According to r2SCAN meta-GGA, the cerium hafnium nitride CeHf₂N₄ (space group Cmcm) has a bulk modulus of 216 GPa.
According to r²SCAN+U, the strontium uranium oxide Sr₄U₂O₉ (space group P2₁/c) has a bulk modulus of 111 GPa.
At the r2SCAN meta-GGA level, In₅OsB₆O₁₈ (space group P3̄) shows a bulk modulus of 183 GPa.
According to r2SCAN meta-GGA, Ba2CdAs2 (space group Pmmn) has a bulk modulus of 38 GPa.